Calculated properties

We ran DFT (r2SCAN) on an Al–Ag defect pair (Al_Zn–Ag_Zn) in ZnO (charge 0, atom: Ag with 4 O at 2.24 to 2.37 Å, part of the defect) and found that its Bader charge of Ag (ground state) is 0.55 e. When Ag migration by the vacancy mechanism in Ru2Al3 (space group I4/mmm) (on Ru's site, paired with a vacancy of Ru) is calculated with DFT (r2SCAN), the Bader charge of Ag (in the lowest state) is -1.51 e, the magnetic moment of Ag (in the lowest state) is 0 μB, the relaxation volume (in the lowest state) is 3.2 Å³, the shortest Ag-Al distance (in the lowest state) is 2.62 Å and the shortest Ag-Ru distance (in the lowest state) is 2.90 Å. When an extra Ag atom in amorphous GeSe (charge +1, mean over cells' lowest sites) is calculated with DFT (r2SCAN) (remark: a learned potential made the glass), the Bader charge of Ag is 0.33 e and the net spin moment is 0.0 μB. We ran DFT (r2SCAN) on (0001) cleavage with Ag replacing Ru atoms at the fracture plane in Ru (space group P6_3/mmc) (3.95 Ag atoms/nm² (1 per 4 primitive in-plane cells), charge-neutral supercell, cleavage plane between atomic layers 2.13 Å apart, Ag in the crystal prior to cleavage) and found that its Bader charge of Ag is -0.10 e, its shortest Ag-Ru distance is 2.704 Å and its expansion normal to the sheet is 0.04 Å. When Ag substituting for Nb at the (112) coherent twin boundary in Nb (space group Im-3m) (after a lateral shift from the ideal structure) is calculated with DFT (r2SCAN), the Bader charge of Ag (on the site nearest the fault plane) is -1.07 e, the distance from Ag to its nearest atom (on the site nearest the fault plane) is 2.863 Å, the Bader charge of Ag (far from the fault) is -1.10 e, the distance from Ag to its nearest atom (far from the fault) is 2.907 Å and the relaxation volume (far from the fault) is -1.2 Å³. When one extra Ag atom in RhSi (space group Pnma) (having replaced one Rh by kick-out, that Rh pushed off its site) is calculated with DFT (r2SCAN), the Bader charge of Ag is -0.05 e, the magnetic moment of Ag is 0 μB, the relaxation volume is 24.2 Å³, the shortest Ag-Si distance is 2.48 Å and the shortest Ag-Rh distance is 2.72 Å.